Calculated properties

compound & case & method & remark & binding energy of the Ta 4f7/2 photoemission line (zero at the Fermi level, calibrated using one measured line) [eV] \\
\hline
distorted, bare (100) slab of cubic TaN & surface Ta atom (bonded to 5 N, and to F of the adsorbate; 0.5 Å below the adsorbate-free surface's top heavy atom; one of 3 alike) beside reacted ClF3 (split into Cl (on Ta) and 3 × F (on Ta)), adsorption density 0.65 nm⁻² & r2SCAN ΔSCF on r2SCAN+rVV10 geometries & its lab check passed, but had no case like this; the thin slab distorts; the surface is metastable, as it has a lower form; the slab is probably too thin, so it may be 0.4 eV off; its calibration, in a metal, may not carry over; other products may be lower & 24.38 \\